First-principles data

Calculations on Mn5ZrSi8O24 (P4/nbm) with r2SCAN+U yield a mass density of 3.96 g cm⁻³ and an E_hull (compound itself excluded from the hull) of 30 meV atom⁻¹.